First-principles data

WMn2B4 [Immm, No. 71]; PBEsol; calculated bandgap energy 0.00 eV
PbSnS3 [R3m, No. 160], (0001) biaxial strain ε∥ = +0.8%, ordered-cell indexing; rev-vdW-DF2; a 3.858 Å; lattice constant c 28.44 Å